{"formula": "F on O's site in amorphous In-Ga oxide (In:Ga = 1:2)", "case": "at an O site originally bonded to Ga at 1.81 Å, Ga at 1.86 Å, In at 2.06 Å, Fermi level at the conduction band minimum, against ½F2 and ½O2", "xc": "HISS", "remark": "a learned potential made the glass; not checked against measurements; one site in one model", "formation energy (charge +1) [eV]": 0.25}